Calculated properties

Calculations on ZrRu2Si (space group Fm-3m, no. 225) with PBEsol+DMFT yield a calculated band gap of 0.24 eV.
Calculations on MgZn4Se4Te (space group Imm2) with PET-MAD-S 1.6 (machine-learned potential) yield a bulk modulus of 54 GPa.
Calculations on AlNiF6 (space group R-3, no. 148) with rMS-RPBEl (remark: doubtful: it includes the strain energy of another functional's geometry) yield a formation energy of -2.34 eV per atom.
Calculations on Mg2AgInSe4 (space group Cm, no. 8) with SG4 yield a volume of 26.5 Å³ per atom.
Calculations on TaW2MoP4 (space group Pmm2, no. 25) with DFT (PBEsol) (remark: without LO-TO splitting) yield a highest zone-center phonon of 452 cm⁻¹.
With revTPSS, we obtain for ordered Sr0.5Ca0.5MoO4 (space group I-4, no. 82) an electron effective mass of 2.68 electron masses.
With HSE06+BSE, we obtain for Sr4S3Se (space group Pm-3m) a refractive index at 589 nm with excitons of 2.382.
With B3PW91, we obtain for ZrSnO4 (space group I-4m2) (+1.6% biaxial strain in the (001) plane) a calculated band gap of 5.02 eV.
Calculations on In2Au4PBi (space group I4/mmm, no. 139) with hybrid DFT (HSE06) (remark: doubtful: it relaxed to a cell whose proportions differ from the given one's by over 8%) yield a lowest optical phonon at the zone centre (negative if imaginary) of -61.32 cm⁻¹.
With DFT (PBEsol), we obtain for BaCuZnGa2 (space group I-4m2) a calculated band gap of 0.00 eV.
With DFT (LDA), we obtain for tetragonal silicon disulfide (space group I-42d, no. 122) (biaxial ε_∥ = -1.6%, (110) plane) an energy relative to the unstrained cell of 2.258 meV/atom and a mean in-plane stress, positive in tension of -1.111 GPa.
Calculations on Rb2MnGeS4 (space group I-42m) with SevenNet-l3i5 (machine-learned potential) yield a formation energy of -0.82 eV per atom.
With SCAN+rVV10, we obtain for Mg2Nb2O7 (space group C2/m, no. 12) a hole mass (harmonic mean over directions) of 1.521 m_e.
Calculations on InGa4AlNP5 (space group Cm) with GFN1-xTB (tight binding) yield a volume of 21.1 Å³ per atom.
Calculations on ZrNbRuN3 (space group P6_322, no. 182) with DFT (PBEsol) (remark: doubtful) yield a phonon-limited resistivity at 300 K of 83.9 μΩ cm.
With DFT (PBEsol), we obtain for V2Mn (space group I4/mmm, no. 139) (biaxial ε_∥ = -0.5%, (110) plane) a lowest optical phonon at the zone centre (negative if imaginary) of 228.1 cm⁻¹.
With hybrid DFT (HSE06), we obtain for BaMgO2 (space group P4/nmm) (at 4 GPa) a change in volume of -3.641 %.
Calculations on Al2In2N2PAs (space group P1, no. 1) with hybrid DFT (HSE06) yield a volume of 17.4 Å³ per atom.
With PET-OMat-S (machine-learned potential), we obtain for Mn2P (space group P4/nmm) (remark: not the ground state) an elastic constant C44 of 57.22 GPa and a Poisson's ratio (Hill average) of 0.200.
Calculations on GaAl6P4As3 (space group R3m) (+2% biaxial strain in the (11-20) plane) with DFT (PBEsol) yield a strain normal to the (11-20) plane of -1.152 %.
With hybrid DFT (HSE06), we obtain for LaGaOSeS (space group P2_1/m, no. 11) a transverse speed of sound in a polycrystal of 2.508 km/s and an elastic Debye temperature of 310.5 K.
Calculations on Sr3SSe2 (space group P-3m1, no. 164) with optB86b-vdW yield a volume of 29.2 Å³ per atom.
Calculations on Cu2SnBr6 (space group R-3, no. 148) (P = 4 GPa) with optB88-vdW yield a lowest optical phonon at the zone centre (negative if imaginary) of 56.69 cm⁻¹.
Calculations on InSiCN (space group P3m1, no. 156) with sX-LDA yield a calculated band gap of 2.21 eV.
With LDA+U, we obtain for NaInSnF6 (space group P312) (remark: doubtful: it relaxed to a cell whose proportions differ from the given one's by over 8%) a volume of 16.2 Å³ per atom.
Calculations on RbSnSb (space group R3m, no. 160) with mBJ yield a calculated smallest direct gap of 0.797 eV.
With GW (G0W0@HSE06), we obtain for ordered Cd0.75Hg0.25Te (space group R3m, no. 160) (ε = +2.25% along [1-100], all other strain components zero) a calculated smallest direct gap of 0.929 eV. In experiments on Cd0.75Hg0.25Te (alloy, F-43m), the optical gap is 1.15 eV (film, electrodeposited as x = 0.72, annealed at 300 C with Hg loss, optical absorption).
With r2SCAN+D3(BJ), we obtain for Ti2SnS3Se3 (space group P3m1) (on the lattice of Hf2SnS3Se3) a lowest optical phonon at the zone centre (negative if imaginary) of 17.55 cm⁻¹.
Calculations on CuGaW2O8 (space group C2/c) with DFT (PBEsol) yield a formation energy of -1.90 eV per atom.
With optB88-vdW, we obtain for Ti3C (space group R-3c) (remark: doubtful: it includes the strain energy of another functional's geometry) a formation energy of -0.47 eV per atom.
Calculations on Y6Co4NiPd (space group I4/mmm, no. 139) (+1.2% strain applied along the [100] axis) with DFT (PBEsol) yield a density of states within about 0.4 eV of the Fermi level of 0.619 states/eV per atom, a spin polarisation near the Fermi level of -5.13 %, a largest spin moment on one atom of 0.749 μB, an energy relative to the unstrained cell of 0.768 meV/atom and a uniaxial stress, positive in tension of 1.206 GPa.
Calculations on NdIrSi3 (space group I4mm, no. 107) (at the lattice parameters of NdCoSi3) with DFT (r2SCAN) yield a density of states within about 0.2 eV of the Fermi level of 0.304 states/eV per atom, a spin polarisation near the Fermi level of 13.73 % and a largest spin moment on one atom of 3.082 μB.